Simulation summary

When CaPtGa (P-6m2) is calculated with r²SCAN, the electronic DOS in a window of about ±0.4 eV centered on the Fermi energy is 0.523 states/eV per atom.